First-principles data

PBE0-D3(BJ)//ωB97X-D3(BJ) predicts that the exchange reaction ReCl₅(g) + BH₃(g) → ReHCl₄(g) + BH₂Cl(g) (remark: not checked against measurements; strong spin-orbit coupling is left out) has a reaction enthalpy at 298 K of -39.8 kJ/mol.
r2SCAN-D4//ωB97X-D3(BJ) gives the silylation channel of the gas-phase VCl₄ + Si₂Cl₆ reaction leading to V(SiCl₃)Cl₃ + SiCl₄ (remark: not checked against measurements) a reaction enthalpy at 298 K of 31.7 kJ/mol.